SnKP in P6<sub>3</sub>mc by r2SCAN => hole mass (harmonic mean over directions) 0.453 m_e
silver indium telluride in I-42d by PBE (remark: doubtful: the gap is so narrow that the bands may be inverted) => hole mass (harmonic mean over directions) 0.075 m_e
Zn<sub>2</sub>HgCdS<sub>4</sub> in P3m1, superlattice with 1/1 periodicity by PBE+D3(BJ) => hole mass (harmonic mean over directions) 0.357 m_e
Ag2TaNbO6 in R-3, 1 + 1 superlattice by r2SCAN => hole mass (harmonic mean over directions) 1.762 m_e
SnCsClI<sub>2</sub> in P4/mmm by WC (remark: doubtful: the gap is so narrow that the bands may be inverted) => hole mass (harmonic mean over directions) 0.033 m_e
GaAlN<sub>2</sub> in P-6m2, superlattice with 1/1 periodicity by PBEsol => hole mass (harmonic mean over directions) 0.426 m_e
ScAlB2N4 in P3m1, 1 + 1 superlattice by PBEsol => hole mass (harmonic mean over directions) 0.787 m_e
AgNaO in P-42m, superlattice with 2/2 periodicity by PBEsol (remark: doubtful) => hole mass (harmonic mean over directions) 0.912 m_e
Zn<sub>6</sub>SSe<sub>5</sub> in Cm by LDA => hole mass (harmonic mean over directions) 0.296 m_e
PbCdCs<sub>2</sub>Br<sub>3</sub>Cl<sub>3</sub> in R-3m, superlattice with 2/2 periodicity by PBEsol => hole mass (harmonic mean over directions) 0.553 m_e
ScLiSeS in P3m1, superlattice with 4/4 periodicity by PBEsol => hole mass (harmonic mean over directions) 0.774 m_e
CsLuSeS in P2/m, 1 + 1 superlattice by BLYP => hole mass (harmonic mean over directions) 0.491 m_e
Zr2GeSiO8 in I-4 by r2SCAN => hole mass (harmonic mean over directions) 1.558 m_e
TiZrCl<sub>8</sub> in P-1, superlattice with 2/2 periodicity by LDA (remark: doubtful) => hole mass (harmonic mean over directions) 1.298 m_e
Mg3AsP in P-3m1, 2 + 2 superlattice by GLLB-SC => hole mass (harmonic mean over directions) 0.320 m_e
InBN2 in P3m1 by PBE => hole mass (harmonic mean over directions) 0.387 m_e
CuAu-ordered Ga<sub>2</sub>PAs by LDA => hole mass (harmonic mean over directions) 0.141 m_e
SnSi<sub>2</sub>GeO<sub>8</sub> in P-4m2, superlattice with 1/1 periodicity by LDA (remark: doubtful) => hole mass (harmonic mean over directions) 2.268 m_e
α-tin monosulfide in Pnma by LDA => hole mass (harmonic mean over directions) 0.277 m_e [measured: hole mass = 0.95 m_e (orthorhombic, density-of-states)]
In₂GaAlAs₄ in P4̄m2, tetragonal by PBEsol (remark: doubtful: the gap is so narrow that the bands may be inverted) => hole mass (harmonic mean over directions) 0.051 m_e
Nb<sub>2</sub>KRbO<sub>6</sub> in P4mm, superlattice with 1/1 periodicity by PBE (remark: doubtful) => hole mass (harmonic mean over directions) 1.663 m_e
Mg2Zn2S2SeTe in Pm, 1 + 1 superlattice by PBE => hole mass (harmonic mean over directions) 0.468 m_e
Cd2SSe in P3m1 by PBEsol => hole mass (harmonic mean over directions) 0.218 m_e
Cu2ScAlO4 in P-3m1, 1 + 1 superlattice by PBEsol (remark: doubtful) => hole mass (harmonic mean over directions) 1.297 m_e